DD-PBE0 on HSE06 geometries run on HfSiO4 (I41/amd), vacancy of Hf, charge -1, spin 1/2, about C1 symmetry, nucleus: O with 1 Si at 1.69 Å and 1 Hf at 2.36 Å, with the most spin (remark: this charge is never the stable one) finished: ¹⁷O isotropic hyperfine coupling constant = -42.2 MHz, anisotropic ¹⁷O hyperfine coupling constant b (A∥ = a + 2b) = -132 MHz, ¹⁷O quadrupole coupling constant = -14.9 MHz, N↑ − N↓ in the atom's Voronoi cell = 0.892 electrons
HSE06 on r2SCAN geometries run on amorphous In-Ga-Zn oxide (In:Ga:Zn = 3:1:1), O atom (bonded to 2 In, 1 Ga and 1 Zn at 1.86 to 2.30 Å), defect-free, quenched sample 3 (remark: such values missed their lab check; a learned potential made the glass) finished: ¹⁷O C_Q = -2.54 MHz
r²SCAN run on low quartz (silica), C(O)-S(O), charge +1, C1 symmetry, local vibrational mode: the only one, in a phonon gap finished: mode kinetic energy fraction on the defect C = 0.78, higher of the kinetic energy distribution (KED) fractions for the 2 silicon atoms 1.86 Å from the defect's carbon = 0.09, lesser of the fractional contributions to the mode kinetic energy from the 2 Si neighbours 1.86 Å away from the C of the defect = 0.06, tilt of the defect C atom's oscillation direction away from the c-axis = 51 °
LAK on r2SCAN geometries run on a-InGaZnO (In:Ga:Zn = 1:1:2), Zn atom (bonded to 4 O; 3.91 Å from the defect) at an O vacancy holding two H (charge 0; as two H on metals; the missing O was bonded to 2 In and 2 Zn; nearest metals Zn at 2.1 Å, Zn at 2.2 Å, In at 2.2 Å, In at 2.5 Å and Zn at 3.5 Å) (remark: such values missed their lab check; a learned potential made the glass) finished: nuclear quadrupole coupling constant C_Q of ⁶⁷Zn = -11.7 MHz
r2SCAN+rVV10 run on a shorted capacitor of tetragonal (P4mm) BaTiO3 (001) between Fe(001) electrodes, 17 cation planes thick, ending in BaO, bcc Fe strained to fit the film, abrupt single-domain model, planes counted from the interface that the polarization points away from (remark: not checked against measurements) finished: DOS(E_F) of cation plane 1 = 0.012 per eV per cation, DOS(E_F) of cation plane 2 = 0.25 per eV per cation, DOS(E_F) of cation plane 3 = 0.0023 per eV per cation, DOS(E_F) of cation plane 4 = 0.12 per eV per cation, DOS(E_F) of cation plane 5 = 0.0018 per eV per cation, DOS(E_F) of cation plane 6 = 0.17 per eV per cation
rev-vdW-DF2 run on reaction AlCpCl* → AlCl* + (Cp)* on Al-terminated Al3Ti(110) (remark: this method puts whole depositions too far uphill) finished: surface reaction energy ΔE, each adsorbate in its own cell = 0.42 eV
ωB97M-V/SMD//B3LYP-D4 run on aqueous reaction H3PO4 + Ga(OH)2(OGaF(OH)(H2O))(H2O) → P(O)(OH)2(OGaF(OH)(H2O)) + Ga(OH)3(H2O), 1 M undissociated species in pure water, implicit solvent only (remark: checked against only a few measurements) finished: Δ_rG(25 °C) = 1.9 kJ/mol, Δ_rE (electronic) = 5.4 kJ/mol
HSE06 ΔSCF on r2SCAN+rVV10 geometries run on amorphous HfO2 bearing 6.7 OH groups per square nanometer, O atom (bonded to H and C, and to Hf of the surface; donating an H bond to O) of intact adsorbed MeOH, adsorbed at a surface density of 0.84 × 10¹⁴ per cm² (remark: its lab check passed, but had no case like this; one small patch, and a learned potential made the glass) finished: O 1s XPS peak position on a binding-energy scale zeroed at the adsorbate-free surface's vacuum level and calibrated with one measured line = 537.69 eV, O 1s CLS relative to the substrate component = 3.34 eV
ωB97M-V/C-PCM//B3LYP-D4 run on the aqueous cleavage of the Sc-N bond of Sc(OH)2(H2O)-NHSc(OH)2(H2O) (a cluster model of ScN) by H3PO4, 3 further explicit waters, etchant at 1 mol/L, a path on which the metal first binds the new group (remark: this method missed its lab check; includes the metal's uptake of water; the metal may hold too few waters; forms with a further bridge, which can be much lower, were left out) finished: G_rel of the reactant complex (RC) at 25 °C, with the infinitely separated reactants set to zero = -101.2 kJ/mol, free energy of the Sc–O bond-forming transition state TS1 relative to the isolated reactants at 25 °C = -103.0 kJ/mol, ΔG for forming the first intermediate, with the bond unbroken and a new non-water ligand on the metal, from the separate reactants at 25 °C = -154.4 kJ/mol, G(TS2) − ΣG(isolated reactants) for the Sc–O bond-forming step at 25 °C = -91.8 kJ/mol, ΔG(separated reactants → Int2) at 25 °C, with the bond still intact and a new ligand other than water on the metal = -144.6 kJ/mol, ΔG of the product complex vs. separated reactants (25 °C) = -195.2 kJ/mol
HSE run on amorphous InGaZnO4 (quenching rate = 270 K/ps) with one O atom replaced by N, O site, original bond lengths 1.82 Å (Ga), 2.14 Å (In), 2.32 Å (In) (remark: a learned potential made the glass; not checked against measurements, and a related check on crystals missed; one site in one model) finished: O vacancy filling energy relative to ½N2 (q = 0 empty, q = -1 filled, E_F at the CBM, negative if exothermic) = 0.47 eV, O vacancy filling energy relative to ½N2 (q = +2 empty, q = -1 filled, E_F at the CBM, negative if exothermic) = 0.58 eV
rev-vdW-DF2 on r2SCAN+rVV10 geometries run on hydrogenated amorphous silicon carbide (SiC:H) with 42% H (modelled as Si40C44H60), reaction Si-H + NH3 → Si-NH2 + H2 of one molecule with one Si-H bond, at one 1.49 Å bond picked as typical, with the attacked Si bonded to 2 H and 2 C, and the leaving H to 1 Si (remark: not checked against measurements; the glass is a bond-switching model) finished: insertion energy of the intact molecule from the gas phase to a site beside the bond in the empty glass = 0.01 eV
r²SCAN run on LiLaSn2 (Cmcm), r²SCAN geometry, c < a < b setting finished: ballistic-limit conductance per cross-sectional area, current crossing the (111) plane = 0.257 ×10¹⁵ S/m²
r²SCAN run on amorphous In-Ga-O with In:Ga = 1:5, O atom (bonded to 1 In and 2 Ga at 1.84 to 2.10 Å) (the lower in coupling of 2 such), pristine, quenched model 2 (remark: such values missed their lab check; a learned potential made the glass) finished: ¹⁷O C_Q = 3.01 MHz, electric-field-gradient (EFG) asymmetry η = 0.56
LAK with a full core hole on r2SCAN geometries run on amorphous In-Ga-O with In:Ga = 3:1, O atom (of a hydroxyl; neighbours Ga at 1.93 Å (which has 4 O), In at 2.23 Å (6 O); H at 0.980 Å; 0.98 Å from the defect) at interstitial H (charge +1; as a hydroxyl; nearest metals Ga at 2.5 Å, In at 2.7 Å, Ga at 2.9 Å, Ga at 3.2 Å and In at 3.2 Å) (remark: such values missed their lab check; a learned potential made the glass) finished: E_onset(with defect) − E_onset(without defect) for the same atom's O K-edge absorption = 2.28 eV, shift of the intensity-weighted mean energy of the O K-edge absorption vs. the same atom with the defect absent = 0.90 eV
r2SCAN+rVV10 run on Si0.5Ge0.5(100)-(2×1), with one H on each dimer atom, etch step (*Si)2(*SiH)GeF + HF(g) → (*Si)(*SiH)GeF2 + *SiH (HF breaking the Ge-Si back bond), at a site where one Ge atom starts bonded to F at 1.76, Si at 2.40, Si at 2.41, Si at 2.45 Å, 1.22 nm² cell (remark: one random arrangement of the alloy) finished: ZPVE correction to the activation barrier from the adsorbed state = -0.15 eV, ZPVE correction to the saddle-point energy relative to isolated reactants = -0.07 eV, ZPVE correction to the adsorption energy before reaction = 0.08 eV, zero-point energy correction to the reaction energy, from separated reactants to product = 0.01 eV
r2SCAN+rVV10 run on freestanding (001)-oriented monoclinic Hf0.5Zr0.5O2 (P21/c) thin film with a thickness of 2 cation layers, alternating Hf/Zr atomic layers, clean surfaces (remark: not checked against measurements; it may have no barrier to the lower form; only metastable) finished: average nearest-neighbour bond length in cation plane 1 starting from the higher-vacuum-level face = 2.067 Å, average nearest-neighbour bond length in cation plane 2 starting from the higher-vacuum-level face = 2.051 Å